Crystal	Space group	System	Method	Result
Pd2CoNiGe2	P-4m2	-	DFT-PBEsol	electronic density of states near the Fermi level (within about 0.2 eV) 0.431 states/eV per atom
Cd4Mn6TeS3Se6	Pm	on the lattice of Cd4Zn6TeS3Se6	DFT-PBEsol	electronic density of states near the Fermi level (within about 0.4 eV) 0.298 states/eV per atom; near-E_F spin polarization -38.03 %; max. atomic spin moment m_s 4.247 μ_B
intermetallic CoNi	R-3m	-	DFT-r2SCAN	cell volume per atom 10.6 Å^3/atom
scandium iron tin germanide Sc2FeSn4Ge2	I4/mmm	-	DFT-HSE06	calculated electronic band gap 0.00 eV